{"formula": "aqueous-phase scission of the silicon–oxygen bond in Si(OSiH3)F2-OSiH3 (a molecular model for SiO2) by the HF2⁻ ion", "case": "4 further explicit waters, etchant at 1 mol/L, associative path", "xc": "PBE0-D3(BJ)/SMD//B3LYP-D4", "remark": "this method missed its lab check", "ΔG(separated reactants → reactant complex) at 25 °C [kJ/mol]": 32.8, "relative Gibbs energy of intermediate 1 (adduct, 25 °C, separated reactants = 0) [kJ/mol]": 4.6, "G_rel of the second TS (H transfer and Si–F bond formation, 25 °C, zero at the isolated reactants) [kJ/mol]": 32.6, "second-intermediate free energy referenced to the free reactants (adduct, 25 °C) [kJ/mol]": 6.7, "G_rel of the 3rd intermediate (adduct, T = 25 °C, zero at isolated reactants) [kJ/mol]": 3.3, "ΔG‡ of TS4 (Si–O bond scission) measured from the separated reactants at 25 °C [kJ/mol]": 22.5}
{"formula": "aqueous-phase scission of the silicon–oxygen bond in SiF3-OSi(OH)3 (a molecular model for SiO2) by the OH⁻ ion", "case": "2 further explicit waters, etchant at 1 mol/L, associative path", "xc": "ωB97M-V/C-PCM//B3LYP-D4", "remark": "this method missed its lab check", "ΔG(separated reactants → reactant complex) at 25 °C [kJ/mol]": -37.6, "Gibbs free energy of the first transition state (Si-O bond formation and H transfer) relative to the separated reactants at 25 °C [kJ/mol]": -30.1, "relative Gibbs energy of intermediate 1 (adduct, 25 °C, separated reactants = 0) [kJ/mol]": -109.7, "second-intermediate free energy referenced to the free reactants (adduct, 25 °C) [kJ/mol]": -75.4, "ΔG of TS3 vs. separated reactants (Si-O bond breaking, 2 H transfers, 25 °C) [kJ/mol]": -33.7, "G(product complex) − G(separated reactants) at 25 °C [kJ/mol]": -103.5}
{"formula": "H3PO4-aided aqueous reaction of water with the SiGe model cluster GeH(OH)2-SiH3 that breaks the Ge–Si bond", "case": "3 further explicit waters, etchant at 1 mol/L, direct path with no adduct", "xc": "ωB97M-V/SMD//B3LYP-D4", "remark": "this method missed its lab check", "ΔG(separated reactants → reactant complex) at 25 °C [kJ/mol]": 11.9, "relative free energy of the first TS at 25 °C (Ge–O formation, Ge–Si rupture and H transfer, separated reactants taken as zero) [kJ/mol]": 163.4, "ΔG(separated reactants → intermediate) at 25 °C, with the bond cleaved and a new substituent on the central atom [kJ/mol]": 151.2, "free energy at 25 °C of the second activated complex (2 hydrogen transfers) relative to the sum of the individual reactant free energies [kJ/mol]": 165.7, "G(product complex) − G(separated reactants) at 25 °C [kJ/mol]": -15.2}
{"formula": "aqueous oxidation of the Si-H bond of SiH(CH3)2-H (a cluster model of hydrogen-rich SiC or SiCO) by H2O2", "case": "3 further explicit waters, etchant at 1 mol/L, one-step oxidation", "xc": "r2SCAN-D4/SMD//B3LYP-D4", "remark": "this method missed its lab check", "ΔG(separated reactants → reactant complex) at 25 °C [kJ/mol]": 26.6, "G(TS) − G(separated reactants) at 25 °C for forming Si-O and H-O while breaking Si-H and O-O [kJ/mol]": 113.0, "G(product complex) − G(separated reactants) at 25 °C [kJ/mol]": -413.2}
{"formula": "the aqueous cleavage of the Y-O bond of Y(OH)F(H2O)-OY(OH)2(H2O) (a cluster model of Y2O3) by H3PO4", "case": "3 further explicit waters, etchant at 1 mol/L, a path on which the metal first binds the new group", "xc": "ωB97M-V/C-PCM//B3LYP-D4", "remark": "this method missed its lab check; includes the metal's uptake of water; the metal may hold too few waters; forms with a further bridge, which can be much lower, were left out", "ΔG(separated reactants → reactant complex) at 25 °C [kJ/mol]": -161.2, "ΔG of TS1 for Y-O bond formation at 25 °C with respect to the separate reactants [kJ/mol]": -165.6, "ΔG for forming the first intermediate, with the bond unbroken and a new non-water ligand on the metal, from the separate reactants at 25 °C [kJ/mol]": -223.7, "G(TS2) − ΣG(isolated reactants) for the Y–O bond-forming step at 25 °C [kJ/mol]": -230.1, "G(INT2) − G(separated reactants) at 25 °C (bond intact, new non-aqua ligand on the metal) [kJ/mol]": -231.3}
{"formula": "the aqueous oxidation of the Si-Si bond of SiH(SiH3)(OH)-SiH3 (a cluster model of silicon) by H2O2 with HCl", "case": "3 further explicit waters, etchant at 1 mol/L, its parts already together, multistep oxidation", "xc": "ωB97M-V/SMD//B3LYP-D4", "remark": "this method missed its lab check", "ΔG(separated reactants → reactant complex) at 25 °C [kJ/mol]": 13.3, "ΔG_TS1 vs. isolated reactants (Si–O bond making plus 2 H transfers, T = 25 °C) [kJ/mol]": 47.2, "relative Gibbs energy of the intermediate adduct (25 °C, separated reactants taken as zero) [kJ/mol]": 35.9, "Gibbs energy of the second transition state relative to the separated reactants (2 Si-O bonds form, Si-Si breaks, O-O breaks and H transfer, 25 °C) [kJ/mol]": 99.8, "G(product complex) − G(separated reactants) at 25 °C [kJ/mol]": -521.5}
{"formula": "the aqueous cleavage of the Si-O bond of Si(OH)3-OH by F⁻", "case": "4 further explicit waters, etchant at 1 mol/L, associative path", "xc": "ωB97M-V/C-PCM//B3LYP-D4", "remark": "this method missed its lab check", "ΔG(separated reactants → reactant complex) at 25 °C [kJ/mol]": -1.5, "ΔG of TS1 for Si-F bond formation at 25 °C with respect to the separate reactants [kJ/mol]": 33.2, "relative Gibbs energy of the intermediate adduct (25 °C, separated reactants taken as zero) [kJ/mol]": 21.4, "ΔG(TS2, Si–O cleavage + H transfer) vs. separated reactants at 25 °C [kJ/mol]": 61.7, "G(product complex) − G(separated reactants) at 25 °C [kJ/mol]": 17.1}
{"formula": "water-induced Si–O bond scission in aqueous Si(OH)2F-OSiH3 (a molecular model of SiO2)", "case": "1 further explicit water, in pure water, associative path", "xc": "ωB97M-V/C-PCM//B3LYP-D4", "remark": "this method missed its lab check", "ΔG(separated reactants → reactant complex) at 25 °C [kJ/mol]": 7.3, "ΔG of TS1 for Si-O bond formation at 25 °C with respect to the separate reactants [kJ/mol]": 37.8, "relative Gibbs energy of intermediate 1 (adduct, 25 °C, separated reactants = 0) [kJ/mol]": 39.4, "free energy at 25 °C of the second activated complex (2 hydrogen transfers) relative to the sum of the individual reactant free energies [kJ/mol]": 86.7, "G(product complex) − G(separated reactants) at 25 °C [kJ/mol]": 27.5}
{"formula": "the aqueous cleavage of the Mo-O bond of MoO2(OH)-OMoO2OH (a cluster model of MoO3) by H2SO4", "case": "3 further explicit waters, etchant at 1 mol/L, its parts already together, a path on which the metal first binds the new group", "xc": "LC-ωPBE-D3(BJ)/SMD//B3LYP-D4", "remark": "this method missed its lab check; includes the metal's uptake of water; the metal may hold too few waters; forms with a further bridge, which can be much lower, were left out", "ΔG(separated reactants → reactant complex) at 25 °C [kJ/mol]": -4.2, "ΔG of TS1 for Mo-O bond formation at 25 °C with respect to the separate reactants [kJ/mol]": 13.2, "ΔG for forming the first intermediate, with the bond unbroken and a new non-water ligand on the metal, from the separate reactants at 25 °C [kJ/mol]": -8.6, "relative free energy of the second transition structure (H transfer) at 25 °C, with the sum of the isolated reactants set to zero [kJ/mol]": 16.8, "G(INT2) − G(separated reactants) at 25 °C (bond intact, new non-aqua ligand on the metal) [kJ/mol]": 10.3, "G_rel of the 3rd TS (Mo-O bond-breaking step, T = 25 °C, zero at isolated reactants) [kJ/mol]": 32.8}
{"formula": "Si-H bond cleavage of cluster Si(GeH3)3-H (SiGe model) by F⁻(aq) with NH4⁺(aq)", "case": "3 further explicit waters, etchant at 1 mol/L, its parts already together, associative path", "xc": "r2SCAN-D4/SMD//B3LYP-D4", "remark": "this method missed its lab check", "ΔG(separated reactants → reactant complex) at 25 °C [kJ/mol]": 26.3, "ΔG of TS1 for Si-F bond formation at 25 °C with respect to the separate reactants [kJ/mol]": 77.1, "relative Gibbs energy of the intermediate adduct (25 °C, separated reactants taken as zero) [kJ/mol]": 57.7, "G_rel of the second TS (Si–H bond rupture with H transfer, 25 °C, zero at the isolated reactants) [kJ/mol]": 92.9, "G(product complex) − G(separated reactants) at 25 °C [kJ/mol]": 2.4}
{"formula": "aqueous cleavage of the Si-H bond of SiH(CH3)2-H (a cluster model of hydrogen-rich SiC or SiCO) by HF", "case": "3 further explicit waters, etchant at 1 mol/L, direct path with no adduct", "xc": "ωB97M-V/C-PCM//B3LYP-D4", "remark": "this method missed its lab check", "ΔG(separated reactants → reactant complex) at 25 °C [kJ/mol]": 39.1, "ΔG‡ vs. separated reactants (Si–F formation, Si–H cleavage, 4 H transfers, 25 °C) [kJ/mol]": 116.2, "G(product complex) − G(separated reactants) at 25 °C [kJ/mol]": -59.1}
{"formula": "oxidation of the Si–Ge bond in SiH3-GeH3 (a cluster model of SiGe) by aqueous H2O2 in the presence of NH3", "case": "3 further explicit waters, etchant at 1 mol/L, its parts already together, multistep oxidation", "xc": "ωB97M-V/SMD//B3LYP-D4", "remark": "this method missed its lab check", "ΔG(separated reactants → reactant complex) at 25 °C [kJ/mol]": 27.2, "ΔG of TS1 for Si-O bond formation at 25 °C with respect to the separate reactants [kJ/mol]": 57.1, "relative Gibbs energy of the intermediate adduct (25 °C, separated reactants taken as zero) [kJ/mol]": 53.6, "ΔG(isolated reactants → TS2) at 25 °C (Ge-O formation, Si-Ge and O-O cleavage and H transfer in TS2) [kJ/mol]": 82.3, "G(product complex) − G(separated reactants) at 25 °C [kJ/mol]": -394.6}
{"formula": "aqueous cleavage of the Ge-Ge bond of Ge(OGeH3)2(GeH3)-GeH3 (a cluster model of germanium under its native oxide) by HF", "case": "3 further explicit waters, etchant at 1 mol/L, associative path", "xc": "ωB97M-V/C-PCM//B3LYP-D4", "remark": "this method missed its lab check", "ΔG(separated reactants → reactant complex) at 25 °C [kJ/mol]": 32.6, "ΔG_TS1 vs. isolated reactants (Ge–F bond making plus 2 H transfers, T = 25 °C) [kJ/mol]": 71.7, "relative Gibbs energy of intermediate 1 (adduct, 25 °C, separated reactants = 0) [kJ/mol]": 65.6, "free energy of intermediate 2, with the bond cleaved and a new group on the centre, relative to the isolated reactants at 25 °C [kJ/mol]": 125.8, "TS3 free energy referenced to the free reactants (H transfer, 25 °C) [kJ/mol]": 121.4, "G(product complex) − G(separated reactants) at 25 °C [kJ/mol]": 7.6}
{"formula": "the aqueous cleavage of the Si-N bond of Si(OH)3-NHBH2 (a cluster model of SiBN) by water (helped by H3PO4)", "case": "3 further explicit waters, etchant at 1 mol/L, direct path with no adduct", "xc": "ωB97M-V/C-PCM//B3LYP-D4", "remark": "this method missed its lab check", "ΔG(separated reactants → reactant complex) at 25 °C [kJ/mol]": 16.4}
{"formula": "Si–Si bond of the Si cluster SiHF2–SiH3 oxidized by aqueous CH3C(O)OOH in the presence of HF", "case": "3 further explicit waters, etchant at 1 mol/L, its parts already together, multistep oxidation", "xc": "LC-ωPBE-D3(BJ)/SMD//B3LYP-D4", "remark": "this method missed its lab check", "ΔG(separated reactants → reactant complex) at 25 °C [kJ/mol]": 19.2, "ΔG_TS1 vs. isolated reactants (Si–O bond making plus 3 H transfers, T = 25 °C) [kJ/mol]": 30.7, "relative Gibbs energy of the intermediate adduct (25 °C, separated reactants taken as zero) [kJ/mol]": 31.2, "Gibbs free energy of TS2 (Si–O formation, Si–Si and O–O cleavage, H transfer) relative to the separated reactants at 25 °C [kJ/mol]": 70.9, "G(product complex) − G(separated reactants) at 25 °C [kJ/mol]": -537.6}
{"formula": "H3PO4-aided aqueous reaction of water with the SiGe model cluster GeH3-SiH3 that breaks the Ge–Si bond", "case": "3 further explicit waters, etchant at 1 mol/L, direct path with no adduct", "xc": "r2SCAN-D4/SMD//B3LYP-D4", "remark": "this method missed its lab check", "ΔG(separated reactants → reactant complex) at 25 °C [kJ/mol]": 28.8, "ΔG‡ relative to separated reactants (Ge–O forming, Ge–Si breaking, 2 H transfers, 25 °C) [kJ/mol]": 179.5, "G(product complex) − G(separated reactants) at 25 °C [kJ/mol]": 31.0}
{"formula": "Si-Si bond oxidation by H2O2 with F⁻ ions in aqueous solution, SiH(SiH3)(OH)-SiH3 cluster model of silicon", "case": "3 further explicit waters, etchant at 1 mol/L, its parts already together, multistep oxidation", "xc": "ωB97M-V/C-PCM//B3LYP-D4", "remark": "this method missed its lab check", "ΔG(separated reactants → reactant complex) at 25 °C [kJ/mol]": 8.3, "Gibbs free energy of the first transition state (Si-O bond formation and H transfer) relative to the separated reactants at 25 °C [kJ/mol]": 60.5, "relative Gibbs energy of the intermediate adduct (25 °C, separated reactants taken as zero) [kJ/mol]": 36.4, "Gibbs free energy of TS2 (Si–O formation, Si–Si and O–O cleavage, H transfer) relative to the separated reactants at 25 °C [kJ/mol]": 66.5, "G(product complex) − G(separated reactants) at 25 °C [kJ/mol]": -514.4}
{"formula": "In-P hydrolysis step in acidic wet etching of InP (modeled by the In(OH)2(H2O)-PH2 cluster) with aqueous H3O⁺", "case": "1 further explicit water, etchant at 1 mol/L, hydrolysis", "xc": "LC-ωPBE-D3(BJ)/SMD//B3LYP-D4", "remark": "this method missed its lab check; includes the metal's uptake of water; the metal may hold too few waters; with so few waters the separated reactants lie too high, so the etchant seems too reactive", "ΔG(separated reactants → reactant complex) at 25 °C [kJ/mol]": -53.1, "relative Gibbs energy of transition state 1 with respect to the separated reactants, 2 H transfers, at 25 °C [kJ/mol]": 40.2, "G(intermediate) − G(separated reactants) at 25 °C (bond intact, no new metal-bound group other than water) [kJ/mol]": -28.6, "Gibbs free energy change ΔG on going from the separated reactants to the second TS (In–P scission) at 25 °C [kJ/mol]": -5.7, "G(product complex) − G(separated reactants) at 25 °C [kJ/mol]": -10.3}
{"formula": "water-induced Si–N bond scission in aqueous SiF3-NHSi(CH3)3 (a molecular model of SiCN)", "case": "3 further explicit waters, in pure water, associative path", "xc": "ωB97M-V/SMD//B3LYP-D4", "remark": "this method missed its lab check", "ΔG(separated reactants → reactant complex) at 25 °C [kJ/mol]": 22.6, "ΔG of TS1 for Si-O bond formation at 25 °C with respect to the separate reactants [kJ/mol]": 26.2, "relative Gibbs energy of intermediate 1 (adduct, 25 °C, separated reactants = 0) [kJ/mol]": 15.4, "second-intermediate free energy referenced to the free reactants (adduct, 25 °C) [kJ/mol]": 25.8, "G_rel of the 3rd intermediate (adduct, T = 25 °C, zero at isolated reactants) [kJ/mol]": -22.1, "G(product complex) − G(separated reactants) at 25 °C [kJ/mol]": -59.8}
{"formula": "aqueous-phase H2SO5 oxidation of the Si-H bond in Si(OH)3-H", "case": "3 further explicit waters, etchant at 1 mol/L, its parts already together, multistep oxidation", "xc": "r2SCAN-D4/SMD//B3LYP-D4", "remark": "this method missed its lab check", "ΔG(separated reactants → reactant complex) at 25 °C [kJ/mol]": 9.8, "ΔG_TS1 vs. isolated reactants (Si–O bond making plus 2 H transfers, T = 25 °C) [kJ/mol]": 47.7, "relative Gibbs energy of the intermediate adduct (25 °C, separated reactants taken as zero) [kJ/mol]": 39.8, "ΔG‡_TS2 vs. infinitely separated reactants, H-O formation, Si-H and O-O scission, 2 H transfers, 25 °C [kJ/mol]": 46.0, "G(product complex) − G(separated reactants) at 25 °C [kJ/mol]": -440.2}
{"formula": "the aqueous cleavage of the Si-O bond of SiF3-OSi(OH)3 (a cluster model of SiO2) by H3PO4", "case": "1 further explicit water, etchant at 1 mol/L, associative path", "xc": "PBE0-D3(BJ)/SMD//B3LYP-D4", "remark": "this method missed its lab check", "ΔG(separated reactants → reactant complex) at 25 °C [kJ/mol]": 9.3, "relative Gibbs energy of intermediate 1 (adduct, 25 °C, separated reactants = 0) [kJ/mol]": 0.5, "G(TS2) − ΣG(isolated reactants) for the Si–O bond-forming step at 25 °C [kJ/mol]": 37.5, "second-intermediate free energy referenced to the free reactants (adduct, 25 °C) [kJ/mol]": 28.7, "G_rel of the 3rd intermediate (adduct, T = 25 °C, zero at isolated reactants) [kJ/mol]": 43.0, "ΔG‡ of TS4 (Si–O bond scission) measured from the separated reactants at 25 °C [kJ/mol]": 45.8}
{"formula": "Si-H bond scission in Si(OSiH3)2(SiH3)-H by OH⁻ with N(CH3)4⁺ in aqueous solution (model of silicon's native oxide)", "case": "3 further explicit waters, etchant at 1 mol/L, its parts already together, associative path", "xc": "r2SCAN-D4/SMD//B3LYP-D4", "remark": "this method missed its lab check", "ΔG(separated reactants → reactant complex) at 25 °C [kJ/mol]": 26.0, "Gibbs free energy of the first transition state (Si-O bond formation and H transfer) relative to the separated reactants at 25 °C [kJ/mol]": 30.5, "relative Gibbs energy of intermediate 1 (adduct, 25 °C, separated reactants = 0) [kJ/mol]": -6.7, "Gibbs free energy change ΔG on going from the separated reactants to the second TS (Si–H scission) at 25 °C [kJ/mol]": 11.4, "free energy of intermediate 2, with the bond cleaved and a new group on the centre, relative to the isolated reactants at 25 °C [kJ/mol]": -5.2, "G(product complex) − G(separated reactants) at 25 °C [kJ/mol]": -114.8}
{"formula": "Zr-O bond-breaking step in the wet etch of Zr(OH)3-OSi(OH)3 (cluster model of Zr silicate) by aqueous H2O2 (O-O bond retained)", "case": "3 further explicit waters, etchant at 1 mol/L, a path on which the metal first binds the new group", "xc": "r2SCAN-D4/SMD//B3LYP-D4", "remark": "this method missed its lab check; includes the metal's uptake of water; the metal may hold too few waters; forms with a further bridge, which can be much lower, were left out", "ΔG(separated reactants → reactant complex) at 25 °C [kJ/mol]": -42.0, "G_rel of the 3rd TS (2 H transfers, T = 25 °C, separated reactants as reference) [kJ/mol]": -47.4}
{"formula": "the aqueous cleavage of the W-O bond of WO2(OH)-OWO2OH (a cluster model of WO3) by HF", "case": "2 further explicit waters, etchant at 1 mol/L, a path on which the metal first binds the new group", "xc": "PBE0-D3(BJ)/SMD//B3LYP-D4", "remark": "this method missed its lab check; includes the metal's uptake of water; the metal may hold too few waters; forms with a further bridge, which can be much lower, were left out", "ΔG(separated reactants → reactant complex) at 25 °C [kJ/mol]": -3.6, "Gibbs free energy of the first transition state (W-F bond formation and H transfer) relative to the separated reactants at 25 °C [kJ/mol]": 6.9, "ΔG for forming the first intermediate, with the bond unbroken and a new non-water ligand on the metal, from the separate reactants at 25 °C [kJ/mol]": -33.5, "free energy at 25 °C of the second activated complex (2 hydrogen transfers) relative to the sum of the individual reactant free energies [kJ/mol]": 9.3, "G(INT2) − G(separated reactants) at 25 °C (bond intact, new non-aqua ligand on the metal) [kJ/mol]": -11.9, "G(product complex) − G(separated reactants) at 25 °C [kJ/mol]": -14.7}